DFT-r2SCAN gives a freestanding 0.73-nm-thick (010)-oriented thin film of TiSi in Pnma (4 monolayers, 300 K, transport along [001]) (remark: not checked against measurements) a width-normalised Sharvin conductance GSh/W of 2.58 G₀/nm, a ballistic Landauer conductance per cross-sectional area G/A of 0.275 ×10¹⁵ S/m², a ballistic conductance per unit area relative to bulk of 1.19 and a ratio of electrical conductivity to that of the bulk for a common constant relaxation time of 0.710.